{"formula": "4H-SiC", "sg": "P63mc", "case": "B on Si's site next to Mg on Si's site, in its lowest form at each charge", "xc": "DD-r2SCAN", "remark": "not checked against measurements", "lowest principal value of the defect elastic dipole, q = -2, Fermi energy at the valence-band maximum (expansion positive) [eV]": -2.0, "elastic dipole tensor, middle principal component, q = -2, EF at VBM, positive if the defect expands the lattice [eV]": 0.5, "maximum principal elastic dipole, charge -2, EF − E_VBM = 0 (positive for expansion) [eV]": 8.5}